Computed values

r2SCAN+rVV10 run on Li7Ag5S6 in P1 finished: formation energy with respect to competing phases = 18 meV atom⁻¹
r2SCAN+rVV10 run on Na2La2SnSe5 in C2/m finished: formation energy with respect to competing phases = 15 meV atom⁻¹